Computed values

r2SCAN+rVV10 gives Bi1 In1 Se2 (#160) a mean on site force constant (Bi) of 76 N/m, a mean on site force constant (In) of 26 N/m and a mean on site force constant (Se) of 60 N/m. r2SCAN+rVV10 predicts that Ag1 Na2 Sb1 (#63) has a mean on site force constant (Na) of 26 N/m, a mean on site force constant (Ag) of 72 N/m and a mean on site force constant (Sb) of 91 N/m. r2SCAN+rVV10 predicts that As2 Cd2 Sr1 (#164) has a mean on site force constant (Sr) of 68 N/m, a mean on site force constant (Cd) of 73 N/m and a mean on site force constant (As) of 106 N/m. DFT (r2SCAN) predicts that Ge2 Hf3 (#127) has a mean on site force constant (Hf) of 170 N/m and a mean on site force constant (Ge) of 171 N/m. DFT (r2SCAN) gives LaGa2Al2 (I4/mmm) a mean on site force constant (La) of 83 N/m, a mean on site force constant (Ga) of 107 N/m and a mean on site force constant (Al) of 87 N/m. DFT (r2SCAN) gives Mg4 O9 V2 (#165) a mean on site force constant (Mg) of 171 N/m, a mean on site force constant (V) of 473 N/m and a mean on site force constant (O) of 227 N/m. DFT (r2SCAN) predicts that Be1 Na6 S4 (#186) has a mean on site force constant (Na) of 42 N/m, a mean on site force constant (Be) of 98 N/m and a mean on site force constant (S) of 90 N/m. DFT (r2SCAN) gives As1 P3 Si2 Zn2 (#5) a mean on site force constant (Zn) of 116 N/m, a mean on site force constant (Si) of 238 N/m, a mean on site force constant (As) of 198 N/m and a mean on site force constant (P) of 207 N/m. r2SCAN+U gives natisite-type Li₂VSiO₅ a mean on site force constant (Li) of 53 N/m, a mean on site force constant (V) of 581 N/m, a mean on site force constant (Si) of 723 N/m and a mean on site force constant (O) of 297 N/m. DFT (r2SCAN) gives NiRh2S4 (Fd-3m) a mean on site force constant (Ni) of 139 N/m, a mean on site force constant (Rh) of 191 N/m and a mean on site force constant (S) of 168 N/m. r2SCAN+rVV10 gives Cs1 Ho1 S2 (#166) a mean on site force constant (Cs) of 38 N/m, a mean on site force constant (Ho) of 134 N/m and a mean on site force constant (S) of 97 N/m. DFT (r2SCAN) gives O7 Ta1 Y3 (#2) a mean on site force constant (Y) of 225 N/m, a mean on site force constant (Ta) of 480 N/m and a mean on site force constant (O) of 199 N/m.